DFT (r2SCAN) gives the (11-20) surface plane of Au1 Rb1 Te1 in P6_3/mmc (4.7 Å thick film) an IP of 3.67 eV.
r2SCAN+SOC predicts that the (100) surface plane of Ir5 V1 in Cmmm (7.6 Å thick film) has an E_vac − EF of 5.25 eV.